PBEsol predicts that a C2HfTa(11-20) slab (R-3m, no. 166) (4.8 Å slab) has a γ_surf of 3.92 J m⁻².

LDA predicts that a Pb3SSe2(001) slab (Immm, no. 71) (6.4 Å slab) (remark: doubtful: it includes the strain energy of another functional's geometry) has a γ_surf of 0.67 J m⁻².

LDA (VWN) gives a zinc blende gallium(III) arsenide(110) slab (F-43m, no. 216) (4.0 Å slab) (remark: doubtful: it includes the strain energy of another functional's geometry) a γ_surf of 0.65 J m⁻². In experiments on it, the surface energy is 0.76 J/m² ((110) face, fracture surface energy).

LDA (VWN) gives a beta-tin(110) slab (I41/amd, no. 141) (4.1 Å slab) (remark: doubtful: it includes the strain energy of another functional's geometry) a γ_surf of 0.63 J m⁻². Measurements on Sn (I41/amd) find a mean surface energy of 0.673 J/m² (at melting point, in vacuum, zero creep).

RPBE predicts that the (001) surface of LiI (Fm-3m) (14.8 Å film) (remark: doubtful: it includes the strain energy of another functional's geometry) has a γ_surf of 0.03 J m⁻².

PET-MAD-S 1.6 (machine-learned potential) predicts that the (11-20) surface of InGaPSb (P3m1) (8.4 Å film) has a γ_surf of 0.28 J m⁻².

PBEsol gives the (0001) surface of Y2O3 (yttrium(III) oxide) (R-3c, no. 167) (15.2 Å slab) (remark: doubtful: it includes the strain energy of another functional's geometry) a γ_surf of 1.47 J m⁻². Experiment gives Y2O3 (cubic, Ia-3) a mean surface energy of 1.66 J/m² (surface enthalpy).

PBE predicts that a MoTa2W2(010) slab (Fmm2, no. 42) (4.6 Å slab) (remark: doubtful: it includes the strain energy of another functional's geometry) has a γ_surf of 2.84 J m⁻².

PET-MAD-S 1.6 (machine-learned potential) gives an AuGa(100) slab (Pnma, no. 62) (15.5 Å slab) a γ_surf of 0.90 J m⁻².

PBE gives an AsNbSi(100) slab (P4/nmm, no. 129) (13.9 Å slab) (remark: doubtful: it includes the strain energy of another functional's geometry) a γ_surf of 1.83 J m⁻².

r²SCAN+D4 gives the (0001) surface of hexagonal LaCl3 (P63/m) (6.5 Å film) (remark: doubtful: it includes the strain energy of another functional's geometry) a γ_surf of 0.51 J m⁻².

WC predicts that the (100) surface of HfTiO4 (hafnium titanate) (C2/m, no. 12) (5.1 Å slab) (remark: doubtful: it includes the strain energy of another functional's geometry) has a γ_surf of 1.18 J m⁻².